Calculations on the hafnium–copper complex (Hf_{Si}–Cu_{i}) in α-quartz SiO2 (charge +1, atom: Hf with 4 O at 1.90 to 1.98 Å, part of the defect) with PBEsol ΔSCF on r²SCAN geometries (remark: such values missed their lab check, which had only other elements; the frozen core may make Hf's shifts 10 to 20% too large) yield a ΔEB(Hf 4f) relative to Hf_Si (q = 0) of 1.06 eV.